DFT results

An O atom (bonded to 2 In, 1 Ga and 1 Zn; 3.01 Å from the defect) at interstitial H (charge -1; as H on metal; nearest metals Zn at 1.6 Å, Ga at 1.7 Å, Zn at 3.0 Å, Zn at 3.2 Å and Ga at 3.3 Å) in amorphous InGaZnO₄ (a-InGaZnO₄) was studied in r2SCAN (remark: not checked against measurements; a learned potential made the glass; usually not the lowest form at this charge; without the cell's charged background, about 0.2 eV higher per unit of positive charge; with the core hole its sign may differ), where its initial-state O 1s core-level shift (CLS) from the mean O binding energy in the defect-free film equals 0.27 eV and its O 1s BE shift (initial state only, same atom, defective minus pristine) equals -0.10 eV.